## indium gallium zinc oxide (#160), W-on-Zn substitution, ordered host, defect charge +4, defect density 1E20/cm³, carrier scattering of phonons omitted, direction-averaged
PBEsol (partly with r2SCAN force constants) + T-matrix and Boltzmann transport results
remark: the same calculation in r2SCAN missed its lab check on dopants that give free carriers; the defect's scattering is probably a little low; the real, disordered material conducts heat much less well
lattice thermal conductivity (LTC) at T = 200 K: 21.2 W/m-K
lattice thermal conductivity (LTC) at T = 400 K: 10.9 W/m-K
lattice thermal conductivity (LTC) at T = 600 K: 7.54 W/m-K

## aluminum arsenide, Ge-on-As substitution, -1 charge state, 1 × 10²⁰ defects per cm³, excluding phonon scattering by free carriers
PBEsol (partly with r2SCAN force constants) + T-matrix and Boltzmann transport results
remark: the same calculation in r2SCAN missed its lab check on dopants that give free carriers; the defect's scattering is probably a little low; the change in the bonds probably reaches beyond the atoms calculated
lattice thermal conductivity (LTC) at T = 200 K: 96.0 W/m-K
lattice thermal conductivity (LTC) at T = 400 K: 43.1 W/m-K
lattice thermal conductivity (LTC) at T = 600 K: 26.4 W/m-K

## wurtzite GaN (P63mc), interstitial Li, charge +1, no free-carrier scattering, 1e20 defects/cm³, averaged over directions
r2SCAN + T-matrix and Boltzmann transport results
remark: this method missed its lab check on dopants that give free carriers; the defect's scattering is probably a little low
lattice thermal conductivity (LTC) at T = 200 K: 263 W/m-K
lattice thermal conductivity (LTC) at T = 400 K: 119 W/m-K
lattice thermal conductivity (LTC) at T = 600 K: 79.5 W/m-K

## aluminum antimonide, Ga-on-Al substitution, 1 × 10²⁰ neutral defects per cubic centimeter
PBEsol (partly with r2SCAN force constants) + T-matrix and Boltzmann transport results
remark: the same calculation in r2SCAN missed its lab check
lattice thermal conductivity (LTC) at T = 200 K: 51.8 W/m-K
lattice thermal conductivity (LTC) at T = 400 K: 24.5 W/m-K
lattice thermal conductivity (LTC) at T = 600 K: 15.3 W/m-K

## monoclinic hafnium oxide (#14), Ca-on-Hf substitution, q = -2, defect density 1×10²⁰ cm⁻³, without phonon-carrier scattering, orientational average
r2SCAN + T-matrix and Boltzmann transport results
remark: this method missed its lab check on dopants that give free carriers; the defect's scattering is probably a little low; the host's anharmonic force constants fit less well than usual
lattice thermal conductivity (LTC) at T = 200 K: 17.6 W/m-K
lattice thermal conductivity (LTC) at T = 400 K: 8.69 W/m-K
lattice thermal conductivity (LTC) at T = 600 K: 5.98 W/m-K

## rutile tin dioxide (#136), Zr-on-Sn substitution, direction-averaged, at a neutral defect density of 1e20 cm^-3
HSE06 (partly with r2SCAN force constants) + T-matrix and Boltzmann transport results
remark: the same calculation in r2SCAN missed its lab check
lattice thermal conductivity (LTC) at T = 200 K: 73.5 W/m-K
lattice thermal conductivity (LTC) at T = 400 K: 31.9 W/m-K
lattice thermal conductivity (LTC) at T = 600 K: 20.3 W/m-K

## zinc-blende InP (F-43m), Se on P's site, charge +1, no free-carrier scattering, 1e20 defects/cm³
r2SCAN + T-matrix and Boltzmann transport results
remark: this method missed its lab check on dopants that give free carriers; the defect's scattering is probably a little low
lattice thermal conductivity (LTC) at T = 200 K: 49.3 W/m-K
lattice thermal conductivity (LTC) at T = 400 K: 26.2 W/m-K
lattice thermal conductivity (LTC) at T = 600 K: 17.2 W/m-K

## 3C-silicon carbide (#216), interstitial Fe, neutral defect with 2 unpaired electrons, concentration 1 × 10²⁰ cm⁻³
PBEsol (partly with r2SCAN force constants) + T-matrix and Boltzmann transport results
remark: the same calculation in r2SCAN missed its lab check; leaves out scattering by the defect's spin or reorientation; may not be converged in the phonon mesh; from a small supercell, whose images affect the defect strongly; the force constants are rough
lattice thermal conductivity (LTC) at T = 200 K: 278 W/m-K
lattice thermal conductivity (LTC) at T = 400 K: 149 W/m-K
lattice thermal conductivity (LTC) at T = 600 K: 107 W/m-K

## magnesium oxide, Fe-on-Mg substitution, defect density 1e20 cm-3, +1 charge state, 5 unpaired spins, electron-phonon scattering not included
PBEsol (partly with r2SCAN force constants) + T-matrix and Boltzmann transport results
remark: the same calculation in r2SCAN missed its lab check on dopants that give free carriers; the defect's scattering is probably a little low; leaves out scattering by the defect's spin or reorientation
lattice thermal conductivity (LTC) at T = 200 K: 67.5 W/m-K
lattice thermal conductivity (LTC) at T = 400 K: 33.9 W/m-K
lattice thermal conductivity (LTC) at T = 600 K: 21.9 W/m-K

## α-Al2O3 (R-3c), Co on Al's site, charge -1, 3 unpaired electrons, no free-carrier scattering, 1e20 defects/cm³, averaged over directions
HSE06 (partly with r2SCAN force constants) + T-matrix and Boltzmann transport results
remark: the same calculation in r2SCAN missed its lab check on dopants that give free carriers; the defect's scattering is probably a little low; leaves out scattering by the defect's spin or reorientation
lattice thermal conductivity (LTC) at T = 200 K: 54.7 W/m-K
lattice thermal conductivity (LTC) at T = 400 K: 22.7 W/m-K
lattice thermal conductivity (LTC) at T = 600 K: 15.0 W/m-K

## cubic boron arsenide (#216), interstitial Zn, +2 charge state, 1 × 10²⁰ defects per cm³, excluding phonon scattering by free carriers
HSE06 (partly with r2SCAN force constants) + T-matrix and Boltzmann transport results
remark: the same calculation in r2SCAN missed its lab check on dopants that give free carriers
lattice thermal conductivity (LTC) at T = 200 K: 195 W/m-K
lattice thermal conductivity (LTC) at T = 400 K: 112 W/m-K
lattice thermal conductivity (LTC) at T = 600 K: 88.1 W/m-K

## cubic indium oxide, Cl-on-O substitution, +1 charge state, 1 × 10²⁰ defects per cm³, excluding phonon scattering by free carriers
HSE06 (partly with r2SCAN force constants) + T-matrix and Boltzmann transport results
remark: the same calculation in r2SCAN missed its lab check on dopants that give free carriers; the defect's scattering is probably a little low
lattice thermal conductivity (LTC) at T = 200 K: 18.7 W/m-K
lattice thermal conductivity (LTC) at T = 400 K: 8.61 W/m-K
lattice thermal conductivity (LTC) at T = 600 K: 5.90 W/m-K